DFT results

| crystal | symmetry | functional | result |
|---|---|---|---|
| Tl2H2Te | R-3m | r2SCAN+rVV10 | H–H nearest-neighbor distance 0.75 Å; shortest Tl–H bond length 2.99 Å; shortest Tl–Te bond length 3.29 Å |
| Mg3Bi | I4/mmm | DFT (r2SCAN) | shortest Mg–Bi bond length 3.14 Å; Mg–Mg nearest-neighbor distance 3.14 Å |
| PdRhTe | Pnma | DFT (r2SCAN) | shortest Rh–Te bond length 2.56 Å; shortest Pd–Te bond length 2.64 Å |
| gallium tantalate | Pnc2 | DFT (r2SCAN) | shortest Ta–O bond length 1.90 Å; shortest Ga–O bond length 1.95 Å |